First-principles data

| Compound | Symmetry | System | Method | Remark | Result |
|---|---|---|---|---|---|
| rhombohedral GeSi7 | R3 | neutral Ge interstitial (Ge_i), supercell of 32 atoms | GFN1-xTB (tight binding) | - | density of states within about 0.4 eV of the Fermi level 0.298 states/eV per atom |
| rhombohedral SnIn5 | R32 | neutral O at an interstitial site (O_i), +2% biaxial strain in the (0001) plane, 24-atom supercell | optB88-vdW | - | density of states within about 0.4 eV of the Fermi level 0.464 states/eV per atom |
| ZrN | P-3m1 | S substituting for N, 1 in 18 | DFT (LDA) | - | density of states within about 0.4 eV of the Fermi level 0.399 states/eV per atom |
| CsCl-type cobalt aluminide | - | Mo substitutional on Al (Mo_Al), 1 out of 16 | DFT-PBEsol | doubtful | density of states within about 0.4 eV of the Fermi level 0.586 states/eV per atom; spin polarisation near the Fermi level 16.83 % |
| trigonal W2MoHf3N6 | P3 | - | DFT-PBE | - | density of states within about 0.4 eV of the Fermi level 0.176 states/eV per atom; energy of mixing from HfWN2 and HfMoN2 in the P-6 structure 0.997 meV/atom |
| CsCl-type AgLi | - | - | DFT-PBEsol | - | density of states within about 0.4 eV of the Fermi level 0.270 states/eV per atom |
| tetragonal Hf2SiAs3 | P-4m2 | - | DFT-r2SCAN | - | density of states within about 0.4 eV of the Fermi level 0.281 states/eV per atom |
| InMnO3 | P63/mmc | neutral O vacancy (4-fold site), 30-atom cell | DFT-PBE | not the ground state | density of states within about 0.4 eV of the Fermi level 0.181 states/eV per atom; spin polarisation near the Fermi level 19.64 %; net spin moment of the cell 23.14 μB; largest spin moment on one atom 3.794 μB |
| Nb3MoCN2 | I4mm | - | LAK | - | density of states within about 0.4 eV of the Fermi level 0.498 states/eV per atom |
| HfNbCN | P4/mmm | neutral Hf vacancy, under +1.5% of biaxial strain in the (001) plane (on the ordered crystal's own axes), 32-atom cell | DFT-PBEsol | - | density of states within about 0.4 eV of the Fermi level 0.336 states/eV per atom |
| γ-MoC | P-6m2 | neutral C vacancy, 36-atom cell | DFT-PBE | - | density of states within about 0.4 eV of the Fermi level 0.278 states/eV per atom |
| tetragonal Mn2LaGe2 | I4/mmm | neutral Ge vacancy (V_Ge), supercell of 25 atoms | PW91 | - | density of states within about 0.4 eV of the Fermi level 0.871 states/eV per atom; spin polarisation near the Fermi level -25.86 %; net spin moment of the cell 22.58 μB; largest spin moment on one atom 2.722 μB |
| hexagonal ReSnS4 | P-6m2 | - | DFT (LDA) | - | density of states within about 0.4 eV of the Fermi level 0.351 states/eV per atom |
| SrPtSb3 | Fmm2 | - | DFT-PBE | - | density of states within about 0.4 eV of the Fermi level 0.480 states/eV per atom; highest zone-centre vibration of the computed cell 151.1 cm⁻¹ |
| C15 Pt2Ca | - | Hf substitutional on Ca (Hf_Ca), 1 out of 8 | optB88-vdW | - | density of states within about 0.4 eV of the Fermi level 0.617 states/eV per atom |
| 1T-TiSe2 | P-3m1 | As substituting for Se, 12.5% As | r2SCAN+D3(BJ) | - | density of states within about 0.4 eV of the Fermi level 0.264 states/eV per atom |